Calculated properties

When calcium hexafluoroplatinate(IV) (R3̄) is calculated with r²SCAN+rVV10, the formation energy is -2.6 eV per atom.

When Rb₂CuTaSe₄ (Fddd) is calculated with DFT (PBE), the density is 4.63 g/cm³ and the cohesive energy is 3.94 eV/atom.